r²SCAN with spin–orbit coupling run on BiMgS2Cl (space group C2/m) finished: valence spin splitting = 0.00 meV, valence spin splitting coefficient α = 0.00 eV Å, conduction spin splitting = 0.00 meV, conduction spin splitting coefficient α = 0.00 eV Å
r²SCAN with spin–orbit coupling run on C13H12CrO5 (space group P-1) finished: valence spin splitting = 0.00 meV, valence spin splitting coefficient α = 0.00 eV Å, conduction spin splitting = 0.00 meV, conduction spin splitting coefficient α = 0.00 eV Å